Calculated properties

formula  space group  theory  V/N [Å3/atom]
HfCo2Be  Fm-3m  DFT (r2SCAN)  12.1